## intermetallic MgPt₅ (No. 65), [100] axis strained uniaxially by +0.75%
BLYP results
DOS within ~0.2 eV of EF: 0.814 states/eV per atom

## potassium indium sulfide KInS₂ (No. 160)
MGGAC results
CBM effective mass: 0.59 m_0

## RbK2ScCl6 (R-3)
DD-PBE0 results
computed E_gap: 8.2 eV

## intermetallic Co₂PtNi₂ (No. 12)
r2SCAN meta-GGA results
enthalpy of formation: -0.1 eV/atom

## intermetallic Mg₂Nb₂Ti (No. 139), keeping the Mg₂Hf₂Ti lattice
HSE06 hybrid DFT results
DOS within ~0.2 eV of EF: 0.913 states/eV per atom

## KYSSe (No. 160)
HSE06 hybrid DFT results
remark: without LO-TO splitting
highest Γ-point phonon frequency: 259 cm⁻¹

## Ga3Al3Te2SeS3 (P31m)
r²SCAN+D3(BJ) results
D_calc: 3.959 g/cm³
average nearest-neighbour interatomic distance: 2.427 Å
a: 6.547 Å
c-axis lattice parameter: 8.142 Å
average distance from Te to its 3 nearest neighbors: 2.610 Å
average distance from Se to its 3 nearest neighbors: 2.426 Å

## tantalum tungsten carbide TaW₂C₂ (No. 71)
SevenNet-l3i5 (machine-learned potential) results
G_Hill: 87.37 GPa
modulus of elasticity (Hill average): 238.3 GPa
Poisson's ratio from the Hill-averaged bulk and shear moduli: 0.364
polycrystalline longitudinal sound velocity: 5.106 km/s
transverse wave speed cT in a polycrystalline solid: 2.363 km/s
elastic Debye temperature θD: 344.7 K

## TiTa5C3 (R3)
HSE06 hybrid DFT results
atomic volume: 14 Å³ per atom

## Sr₄GeSe₅ (No. 79)
PET-OMAD-S (machine-learned potential) results
atomic volume: 29 Å³ per atom

## intermetallic VPt₃ (No. 221), [111] axis strained uniaxially by +2%
r2SCAN meta-GGA results
remark: doubtful
⟨vF⟩: 2.927 10⁵ m/s

## Nb2RuAg (P4/mmm)
DFT (PBEsol) results
DOS within ~0.2 eV of EF: 0.803 states/eV per atom
⟨vF⟩: 4.831 10⁵ m/s
G_Hill: 80.92 GPa
modulus of elasticity (Hill average): 215.5 GPa
second-order elastic constant C11: 260.1 GPa
second-order elastic constant C12: 194.9 GPa